Calculated properties

1. amorphous HfO2 with 6.7×10¹⁴ OH/cm², reaction O-H* + HfCl4 → O-HfCl3* + HCl at a full inhibitor layer of CF3C2H4SH (bound by CF3C2H4SH + OH* → C3H4SF3* + H2O; 3.3 per nm²), 1.19 nm² cell, gas at 10 Pa: transition-state theory on rev-vdW-DF2//r2SCAN+rVV10 (remark: not checked against measurements; an unconfirmed saddle; one patch of a glass that a learned potential made; with estimated vibrations) log10 of the rate constant from the adsorbed state in s⁻¹ at 250 °C 7.6, log10 of the rate constant of the reverse reaction in s⁻¹ at 250 °C 10.7, log10 of the reaction probability per impingement at T = 250 °C -1.4
2. bare (110) face of tungsten, reaction [C11H26NSi]* + Hf(NMe2)4 → NMe2* + [C11H26NSi]Hf(NMe2)3* (Hf(NMe2)4 = tetrakis(dimethylamido)hafnium) at a full inhibitor layer of (dimethylamino)dimethyl(octyl)silane (bound by SiMe2(nOct)(NMe2) → SiC11H26N* + CH3*; 1.3 per nm²), 1.48 nm² cell, gas at 10 Pa: transition-state theory on optB88-vdW//r2SCAN+rVV10 (remark: not checked against measurements; from a constrained structure, not a true saddle; its electronic state is in doubt; with estimated vibrations) log10 of the rate constant from the adsorbed state in s⁻¹ at 250 °C -17.7
3. pristine (100) surface of TiN, reaction Mo(cht)(CO)3 → C10H7MoO3* + H* (by C-H scission, on the surface's metal atoms; Mo(cht)(CO)3 = tricarbonyl(cycloheptatriene)molybdenum) at a full inhibitor layer of trimethoxy(propyl)silane (bound by Si(nPr)(OMe)3 → SiC5H13O2* + CH3O*; 1.7 per nm²), less one molecule per cell,, 1.78 nm² cell, gas at 10 Pa: transition-state theory on optB88-vdW//r2SCAN+rVV10 (remark: not checked against measurements; from a constrained structure, not a true saddle; with estimated vibrations) log10 of the rate constant from the adsorbed state in s⁻¹ at 250 °C -3.5
4. bare Cu(111), reaction HfCp(NMe2)3 → Hf(C5H5)(NMe2)2* + NMe2* (HfCp(NMe2)3 = (cyclopentadienyl)tris(dimethylamido)hafnium) at a full inhibitor layer of thiophene (bound by thiophene → C4H3S* + ½ H2; 4.7 per nm²), less one molecule per cell,, 1.48 nm² cell, gas at 10 Pa: transition-state theory on rev-vdW-DF2//r2SCAN+rVV10 (remark: not checked against measurements; a surface atom is drawn up, over an unknown barrier; an unconfirmed saddle; the inhibitors move aside, over an unknown barrier; with estimated vibrations) log10 of the rate constant from the adsorbed state in s⁻¹ at 250 °C -9.7
5. amorphous SiO2 with 4.1×10¹⁴ OH/cm², reaction O-[C10H23Si]* + HfCl4 → O-HfCl3* + [C10H23Si]Cl at a full inhibitor layer of (dimethylamino)dimethyl(octyl)silane (bound by SiMe2(nOct)(NMe2) + H* → SiC10H23* + C2H7N; 2.8 per nm²), less one molecule per cell,, 1.45 nm² cell, gas at 10 Pa: transition-state theory on ωB97M-V//r2SCAN+rVV10 (remark: not checked against measurements; an unconfirmed saddle; one patch of a glass that a learned potential made; the reference layer relaxed to a lower form; the slab has a lower form; with estimated vibrations) log10 of the rate constant from the adsorbed state in s⁻¹ at 250 °C -6.5
6. bare (0001) face of ruthenium, reaction [C11H26NSi]* + HfCp(NMe2)3 → NMe2* + [C11H26NSi]Hf(C5H5)(NMe2)2* (HfCp(NMe2)3 = (cyclopentadienyl)tris(dimethylamido)hafnium) at a full inhibitor layer of (dimethylamino)dimethyl(octyl)silane (bound by SiMe2(nOct)(NMe2) → SiC12H28N* + ½ H2; 1.9 per nm²), less one molecule per cell,, 1.57 nm² cell, gas at 10 Pa: transition-state theory on rev-vdW-DF2//r2SCAN+rVV10 (remark: not checked against measurements; from a constrained structure, not a true saddle; the reference layer relaxed to a lower form; with estimated vibrations) log10 of the rate constant from the adsorbed state in s⁻¹ at 250 °C -22.4
7. bare (110) face of molybdenum, reaction InCp → C5H4In* + H* (by C-H scission; InCp = (cyclopentadienyl)indium) at a full inhibitor layer of butanethiol (bound by BuSH → C4H9S* + ½ H2; 5.9 per nm²), 1.54 nm² cell, gas at 10 Pa: transition-state theory on rev-vdW-DF2//r2SCAN+rVV10 (remark: not checked against measurements; from a constrained structure, not a true saddle; the inhibitors move aside, over an unknown barrier; the top may be a constrained point on the way into the layer; with estimated vibrations) log10 of the rate constant from the adsorbed state in s⁻¹ at 250 °C -19.0